| Crystal | Case | Theory | Remark | e²qQ/h for ⁶⁹Ga [MHz] | N↑ − N↓ in the atom's Voronoi cell [electrons] |
|---|---|---|---|---|---|
| gallium nitride (GaN) | pair made of a phosphorus dopant on a nitrogen site and an interstitial hydrogen atom, charge 0, spin 1/2, about Cs symmetry, nucleus: Ga with 4 N at 1.91 to 1.96 Å, 4.21 Å from the atom with the most spin, mean of 2 alike | PBEsol on HSE06 geometries | this charge is never the stable one | 6.24 | 0.006 |